## GeSiC2 in R3m
PBEsol+D3(BJ) results
computed minimum vertical band gap: 2.034 eV

## Sc2SiO5 in Cmc21
HSE12 results
computed minimum vertical band gap: 6.541 eV

## Mg6HfO8 in Fm-3m
GGA-PBEsol results
computed minimum vertical band gap: 4.349 eV

## Ag2GeTe2S in Cmc21, pressure: 3 GPa
B1WC results
computed minimum vertical band gap: 1.111 eV

## PbZnS2 in Pmn21, fixed HgZnS2 cell
TPSSh results
remark: doubtful: a control may not isolate what it is meant to, or may not be quite as described
computed minimum vertical band gap: 1.978 eV

## Mg2HgP2 in P3m1
GLLB-SC results
computed minimum vertical band gap: 1.021 eV

## Sc2ZnGeO6 in R3, shear strain of +1.8% between the [11-20] and [1-100] directions
r2SCAN+D3(BJ)-ATM results
computed minimum vertical band gap: 4.154 eV

## Ba4As2HBr in R-3m, +3% biaxial strain in the (0001) plane, other dimensions held
DSH results
computed minimum vertical band gap: 2.731 eV

## SnSi7 in Pmm2
LDA results
computed minimum vertical band gap: 0.274 eV

## ZrPtGe in F-43m
LDA+SOC results
computed minimum vertical band gap: 1.609 eV

## chalcopyrite CuGaSe2, biaxial ε∥ = -0.5%, (100) plane
HSE results
computed minimum vertical band gap: 1.373 eV
E(ε) − E(0): 0.290 meV/atom
average in-plane stress (tensile positive): -0.429 GPa
measured: unstrained CuGaSe2 (chalcopyrite, I-42d): band gap = 1.73 eV (low temperature)

## ScGaAlN3 in Imm2, -0.75% uniaxial deformation along [010]
r²SCAN results
computed minimum vertical band gap: 2.498 eV

## SnSi5 in C2/m
LMBJ results
computed minimum vertical band gap: 0.913 eV

## rutile SnO2 in P42/mnm, -3% biaxial strain in the (110) plane
mBEEF results
computed minimum vertical band gap: 2.288 eV
measured: unstrained SnO2 (P42/mnm): band gap = 3.5 eV (approximate)

## Ag2ZnSiS2Se2 in C2
HSE results
computed minimum vertical band gap: 1.953 eV

## stannite Ag2CdSnSe4, biaxial ε∥ = +4.5%, (110) plane
HSE results
computed minimum vertical band gap: 0.577 eV
E(ε) − E(0): 25.54 meV/atom
average in-plane stress (tensile positive): 3.216 GPa